Calculations on tetragonal Ag₃La₂Sr in P4/mmm with DFT-r2SCAN yield an ε″ (interband, 0.5 eV) of 45, an ε″ (interband, 0.75 eV) of 39, an ε″ (interband, 1 eV) of 26, an ε″ (interband, 1.25 eV) of 15, an ε″ (interband, 1.5 eV) of 11 and an ε″ (interband, 2 eV) of 10.
With DFT-r2SCAN, we obtain for Sc3Au2Ga in P4/mmm a worst-axis ρ0λ of 16.4 ×10⁻¹⁶ Ω m².
Calculations on NiNSe in P21/c with r2SCAN+rVV10 yield a reflectivity at 450 nm of 35 %, a reflectivity at 550 nm of 47 %, a reflectivity at 633 nm of 48 % and a reflectivity at 650 nm of 47 %.
Calculations on YZn4Ga3 in P4/mmm with DFT-r2SCAN yield a dNN(Ga–Ga) of 2.38 angstrom, a nearest-neighbour Zn–Ga distance of 2.51 angstrom and a nearest-neighbour Y–Ga distance of 3.20 angstrom.